single Ta_Co defect in the first atomic layer of CoSi$_2$(110) (Co/Si termination) by rev-vdW-DF2 → h_Ta above the clean-surface top atomic plane -0.05 Å, displacement Δr of Ta from its nominal lattice site 0.69 Å, shortest Ta–Si distance 2.54 Å, Ta Bader charge 0.80 e, largest atomic displacement in the host lattice 0.87 Å